Simulation summary

| Formula | Symmetry | System | Theory | Remark | Result |
|---|---|---|---|---|---|
| 2H-MoTe2 (P63/mmc) doped on the Mo site to Re/(Re + Mo) = 12.5% (1.6×10²¹ cm⁻³) | - | bulk layered, fixed cell of the undoped crystal (r2SCAN+rVV10), periodic neutral dopants, C2v site, SOC excluded | LAK on r2SCAN+rVV10 geometries | not checked against measurements; another form is close in energy, and other methods may prefer it | proportion of the CBM wavefunction residing on Re 11 %; minority-spin CBM minus majority-spin CBM -0.002 eV |
| Mo | Im-3m | Sb migration by the vacancy mechanism, on Mo's site, paired with a vacancy of Mo | RPBE on r2SCAN geometries | the same calculation in r2SCAN missed its lab check on differences between solutes | activation energy for diffusion including vacancy formation, thermal equilibrium vacancies 3.81 eV; Ea for diffusion at constant cv 1.02 eV |
| am-InGaZnO4 | - | In atom (neighbours O at 2.15, 2.17, 2.19, 2.40 and 2.59 Å; H at 1.71 Å; nearest metal Zn at 3.00 Å; 1.71 Å from the defect) at an O vacancy holding one H (charge -1; as H on metal; the missing O was bonded to 1 In and 2 Ga; nearest metals Ga at 1.7 Å, Ga at 1.8 Å, In at 2.4 Å, Zn at 2.8 Å and Zn at 3.2 Å) | LAK on r2SCAN geometries | such values missed their lab check, which had only other elements; a learned potential made the glass; metals trap two of the electrons, and in HSE06 such forms are almost never as stable as charge +1 | ¹¹⁵In NQCC (C_Q) -448 MHz; quadrupolar asymmetry parameter ηQ 0.65 |
| indium(III) phosphide | - | (C_P + Sn_In) complex, charge 0, C3v symmetry, local vibrational mode: the 2nd highest of 2, 2-fold degenerate | r2SCAN | - | proportion of the vibrational mode's kinetic energy localised on the carbon of the defect 0.95 |
| O3 at the mono-H-terminated Ge(110) surface, one H per topmost Ge | - | non-dissociative adsorption, θ = 0.74 nm⁻² | rev-vdW-DF2//r2SCAN+rVV10 | not checked against measurements; the gap nearly closes, so it's sensitive to the cell and method; at best metastable, as a reacted form is lower in r2SCAN+rVV10 | adsorption energy, negative when adsorption is favourable -0.42 eV |
| aqueous half-reaction [Co(C10H12N2O8)]⁻ + H2O + e⁻ ⇌ [Co(C10H12N2O8)(H2O)]²⁻ | - | ligand, in any protonation state: ethylenediaminetetraacetate | ωB97M-V/SMD//B3LYP-D4 with no outer waters and a literature proton hydration energy | this method missed its lab check; the method's mean absolute error on like measurements is 0.49 V | standard electrode potential vs SHE 0.36 V |
| alpha-quartz silicon dioxide | - | (S_O + Zr_Si) complex, most stable geometry for each charge state | DD-r2SCAN | not checked against measurements | relaxation volume ΔV_rel of the +1 charge state, Fermi energy at the valence band edge 27.6 Å^3; relaxation volume of the defect with charge +1, electron chemical potential at the CBM 48.3 Å^3 |
| Si(100)-2×1 surface saturated with H–Si–Si–OH dimers, all oriented the same way within a row | - | N atom (in C6H19AlN3; bonded to 2 C and Al; accepting an H bond from O) of reacted Al(NMe2)3 (turned into C6H19AlN3 (with H from the slab, on O)), coverage = 0.85/nm2 | r2SCAN ΔSCF on r2SCAN+rVV10 geometries | not checked against measurements; the surface is metastable, as it has a lower form; other products may be lower | N 1s XPS chemical shift from N bound to 2 C and one Al in gas-phase Al[N(CH3)2]3 -0.70 eV; initial-state part of the N 1s shift (relative to N bonded to 2 C and Al in gaseous Al(NMe2)3) 0.50 eV; final-state (screening) part of the N 1s shift (relative to N bonded to 2 C and Al in gaseous Al(NMe2)3) -1.20 eV |
| a-In–Ga–Zn–O with cation ratio In:Ga:Zn = 5:1:6 | - | In atom (bonded to 5 O; 2.80 Å from the defect) at an O vacancy (charge 0; the missing O was bonded to 3 In and 1 Zn; nearest metals Zn at 1.6 Å, In at 2.1 Å, In at 2.3 Å, In at 2.8 Å and In at 2.9 Å) | r2SCAN | not checked against measurements; a learned potential made the glass; with the core hole its sign may differ | initial-state In 1s core-level shift (CLS) from the mean In binding energy in the defect-free film 0.40 eV; initial-state ΔBE(In 1s) vs. the same atom without the defect -0.02 eV |
| one sulfur atom incorporated on the nickel sublattice of NiSi at 3.3 Å below the Ni/Si-terminated (010) face | - | cell edges b₀ < a₀ < c₀ | r2SCAN+rVV10 on rescaled rev-vdW-DF2 geometries | the same calculation in rev-vdW-DF2 missed its lab check on pure metals | ΔE_subst with H2S(g) → S + H2(g) as the S source and ferromagnetic Ni(s) as the Ni sink 3.27 eV; solute segregation energy (zero at the corresponding site 5.0 Å deep, negative where this site is more stable) -0.28 eV |
| reaction of AlH(CH3)(OH) with H2O to form AlH(OH)2 and CH4 in the gas phase | - | - | r2SCAN-D4//ωB97X-D3(BJ) | the same calculation in ωB97M-V missed its lab check on activation energies | Δ‡H at 298 K (singlet PES, referenced to separated reactants) -27.5 kJ/mol |
| bond-breaking step that turns adsorbed CH3CH2CH2CH2 into adsorbed CH3CH2CH2CH plus hydrogen adatom on Co/Si-terminated CoSi2(110) | - | - | harmonic transition-state theory on rev-vdW-DF2 | this method missed its lab check on barriers; the barrier may be too low, as DFT didn't follow the whole path | log10 kf(200 °C) in s⁻¹ 7.4; log10 kf(300 °C) in s⁻¹ 8.4; log10 kf(400 °C) in s⁻¹ 9.1; log10 of the site-normalized backward rate constant in s⁻¹ at unit coverages, 300 °C 7.7 |
| MoI4* → MoI3* + I* on Cl-precovered, Si-terminated Mo3Si(110) (7.4 Cl/nm²) | - | 1.35 nm² of surface per periodic cell | harmonic transition-state theory on optB88-vdW//rev-vdW-DF2 | the same calculation in rev-vdW-DF2 missed its lab check on clean surfaces' barriers; the layer rearranges into a higher form than its reference, and a lower one may exist; may be too fast, as any rise to the separated fragments isn't counted | log10 kf(200 °C) in s⁻¹ 9.2; log10 kf(300 °C) in s⁻¹ 9.8; log10 kf(400 °C) in s⁻¹ 10.2 |
| gaseous AlMe3(PH3) | - | name: trimethyl(phosphine)aluminium | binary-encounter-Bethe (BEB) theory on G0W0 levels//ωB97X-D3(BJ) | not checked against measurements | electron energy at the peak of the ionisation cross section 64 eV |
| Mo-doped Zn2SnO4 (P4122), 12.5% Mo_Zn, 3.1×10²¹ cm⁻³ | - | neutral dopants periodically arranged on sites with 6-fold oxygen coordination, undoped lattice constants from r2SCAN, SOC omitted | TASK on r2SCAN geometries | not checked against measurements | host-core-aligned shift of the conduction band minimum (CBM) with doping -0.134 eV; fraction of spectral weight preserved at the conduction band edge 97 %; proportion of the CBM wavefunction residing on Mo 2.0 %; minority-spin CBM minus majority-spin CBM 0.094 eV |
| amorphous oxide of Ga and Zn in the atomic ratio 2:1 | - | O atom (bonded to 2 Ga and 1 Zn; 3.47 Å from the defect) at interstitial H (charge -1; as a hydroxyl; nearest metals Ga at 2.5 Å, Zn at 2.5 Å, Ga at 2.5 Å, Ga at 2.7 Å and Ga at 2.8 Å) | LAK on r2SCAN geometries | such values missed their lab check; a learned potential made the glass; metals trap two of the electrons | ¹⁷O quadrupole coupling C_Q (eQV_zz/h) 4.23 MHz |
| interstitial O near the interface of Hf0.5Zr0.5O2/SiO2 on Si(001) | - | 1.5 Å into the amorphous SiO2 from interface 2, the first interface of SiO2 with Hf0.5Zr0.5O2, bonded to 1 O + 1 Si at charge 0, bonded to 2 Si at charge -2 | HISS | one site in one model; shallow levels aren't counted | stable charge state throughout the Si band gap -2 e |
| SnS2 | P-3m1 | 1T polytype, in tension along [2-1-10], other stresses relaxed | optB88-vdW | past the first instability in r2SCAN+rVV10 | σ_true at 17.5% tensile strain 9.29 GPa; σ_true at 20% tensile strain 9.72 GPa; σ_true at 22.5% tensile strain 10.0 GPa; σ_true at 25% tensile strain 10.2 GPa; σ_true at 27.5% tensile strain 10.3 GPa; σ_true at 30% tensile strain 10.2 GPa |
| clean InSb(110) | - | reaction Zn(C2H5)2(g) → ZnC2H5* + C2H5* (dissociative adsorption; ZnC2H5 goes to the Sb atom and C2H5 to the In atom) at two bonded surface atoms (bare In and bare Sb), 1.80 nm² cell | ωB97M-V//r2SCAN+rVV10 | not checked against measurements | energy of adsorption before reaction, with negative values for bound states -0.99 eV; overall reaction energy, from the separated reactants to the product -1.15 eV |
| clean Cu(111) surface | - | surface Cu atom (bonded to 9 Cu, and to 2 C and Co of the adsorbate; 0.2 Å above the adsorbate-free surface's top heavy atom) beside intact adsorbed dicobalt hexacarbonyl tert-butylacetylene, coverage = 0.67/nm2 | RPBE ΔSCF on r2SCAN+rVV10 geometries | its lab check passed, but had no case like this; partly dissociated, with a bond stretched by over 18% | Cu 2p3/2 binding energy (referenced to the Fermi level, calibrated to one measured line) 932.86 eV; Cu 2p3/2 CLS relative to the substrate component 0.05 eV |
| bare Ta(110) surface | - | ordered monolayer of the alkyne C10H18 (R-C≡CH → RCC* + ½ H2, R = octyl), Γ = 4.35 molecules nm⁻², 1/cell | rev-vdW-DF2 | this kind of calculation missed its lab check | monolayer thickness (top atom of the uncoated surface to top atom of the molecules, excluding H) 9.9 Å |
| amorphous oxide of Ga and Zn in the atomic ratio 5:1 | - | O atom (bonded to 3 Ga; 3.44 Å from the defect) at interstitial H (charge -1; as a hydroxyl; nearest metals Zn at 2.5 Å, Ga at 2.5 Å, Ga at 2.6 Å, Ga at 2.6 Å and Ga at 2.8 Å) | HSE06 on r2SCAN geometries | such values missed their lab check; a learned potential made the glass; metals trap two of the electrons | ¹⁷O quadrupole coupling C_Q (eQV_zz/h) 4.73 MHz |
| amorphous Ta2O5 with 4.7 OH groups per square nanometer | - | reaction O-Ta(NtBu)(NEt2)2* + H2O → O-Ta(NtBu)(NEt2)(OH)* + HNEt2 (co-reactant's ligand exchange; following O-H* + Ta(NtBu)(NEt2)3 → O-Ta(NtBu)(NEt2)2* + HNEt2; the grafted Ta is bonded to one O of the surface), cell cross-section 1.27 nm² parallel to the surface | r2SCAN+rVV10 | one patch of a glass that a learned potential made; the starting surface has a lower form | net charge of the reacting Ta atom from Bader analysis of the transition state 2.61 e; net charge of the reacting N atom from Bader analysis of the transition state -1.24 e; net charge of the reacting O atom from Bader analysis of the transition state -1.30 e; net charge of the reacting H atom from Bader analysis of the transition state 0.57 e |
| wurtzite-type Zn0.67Mg0.33O(0001) capacitor with N-terminated ZrN(111) electrodes at zero bias | - | 8-cation-plane alloy slab with ordered zigzag chains of the minor cation, ZrN in the NaCl structure epitaxially strained to the slab, atomically abrupt contacts, no domain walls | HSE06 band edges on the r2SCAN+rVV10 line-up | this method missed its lab check; an electrode reconstructed; a band edge is near the Fermi level in r2SCAN+rVV10, so carriers may spill into the film | φBn at the interface where P points from the electrode into the film 1.25 eV; electron injection barrier at the electrode to which the polarization points 0.62 eV; hole barrier height for polarization directed away from the interface 2.22 eV; EF − EV at the interface that the polarisation points towards 2.85 eV |